DFT results

DFT (r2SCAN) predicts that a (001) slab of perovskite sodium metaantimonate (Pnma, #62) has an ionization energy of 7.0 eV.
r2SCAN+U predicts that a (001) slab of MoSr2O4 (Cmce, #64) has an ionization energy of 2.5 eV.